amorphous SiO2 with a surface OH density of 4.1 nm⁻², band of the O-H stretch of OH bonded to Si (2 modes per cell) at the reacting site before the step O-H* + SiMe3(NEt2) → O-SiMe2(NEt2)* + CH4, cell area 1.5 nm² | r2SCAN+rVV10 (remark: one small patch, and a learned potential made the glass) | mean length of the stretching bonds: 0.959 Å | Cartesian force constant between the bond's two atoms (along the bond): 50.8 eV/Å²